{"formula": "KSnF3", "sg": "P-1", "xc": "DFT (r2SCAN)", "density [g/cm³]": 3.83, "energy above competing phases [meV/atom]": -21, "cohesive energy [eV/atom]": 4.06}
{"formula": "cubic KTaO3", "experimental value": "density 7.015 g/cm³ (cubic, single crystal)", "xc": "r²SCAN+rVV10", "density [g/cm³]": 7.05, "energy above competing phases [meV/atom]": -95, "cohesive energy [eV/atom]": 6.55}
{"formula": "trigonal Cu1 S1", "sg": "P-3m1, trigonal", "experimental value": "Cu1 S1 (P63/mmc): cohesive energy 670.2 kJ/mol (standard enthalpy of atomisation at 298 K); Cu1 S1 (covellite, P63/mmc): density 4.68 g/cm³ (specific gravity)", "xc": "DFT (r2SCAN)", "density [g/cm³]": 4.72, "energy above competing phases [meV/atom]": -29, "cohesive energy [eV/atom]": 3.71, "states at Fermi level [per eV per atom]": 0.56}
{"formula": "orthorhombic Cd1 Cl1 H1 S1", "sg": "Pmn21, orthorhombic", "xc": "DFT (r2SCAN)", "density [g/cm³]": 3.81}
{"formula": "K2Hf(BO3)2", "sg": "P-3m1", "xc": "DFT (r2SCAN)", "density [g/cm³]": 4.07, "energy above competing phases [meV/atom]": 42, "cohesive energy [eV/atom]": 6.24}
{"formula": "orthorhombic Au1 K2 Nb1 O4", "sg": "Amm2, orthorhombic", "xc": "DFT (r2SCAN)", "density [g/cm³]": 5.61, "energy above competing phases [meV/atom]": 13, "cohesive energy [eV/atom]": 4.96}
{"formula": "cubic Au1 Pb2", "sg": "Pa-3, cubic", "xc": "DFT (r2SCAN)", "density [g/cm³]": 11.94, "energy above competing phases [meV/atom]": 62, "cohesive energy [eV/atom]": 3.04, "states at Fermi level [per eV per atom]": 0.58}
{"formula": "monoclinic Ag1 Ga1 Se4 Si1", "sg": "Pc, monoclinic", "experimental value": "Ag1 Ga1 Se4 Si1 (orthorhombic): density 5.003 g/cm³ (180 K, calculated from X-ray cell)", "xc": "DFT (r2SCAN)", "density [g/cm³]": 4.90, "energy above competing phases [meV/atom]": 14, "cohesive energy [eV/atom]": 3.45}
{"formula": "monoclinic Lu1 O7 Si2 Tl1", "sg": "C2, monoclinic", "xc": "DFT (r2SCAN)", "density [g/cm³]": 6.50, "energy above competing phases [meV/atom]": 11, "cohesive energy [eV/atom]": 5.97}
{"formula": "rhombohedral H1 Li1 Pt1", "sg": "R-3m, rhombohedral", "xc": "DFT (r2SCAN)", "density [g/cm³]": 11.03, "cohesive energy [eV/atom]": 3.66, "states at Fermi level [per eV per atom]": 0.167}
{"formula": "Ta(TeO3)2Cl", "sg": "P-1", "xc": "r²SCAN+rVV10", "density [g/cm³]": 5.75, "cohesive energy [eV/atom]": 4.98}
{"formula": "cubic K3Bi", "experimental value": "K3Bi (hexagonal, P63/mmc): density 2.98 g/cm³ (calculated density)", "xc": "r²SCAN+rVV10", "density [g/cm³]": 3.49, "energy above competing phases [meV/atom]": -111, "cohesive energy [eV/atom]": 1.83}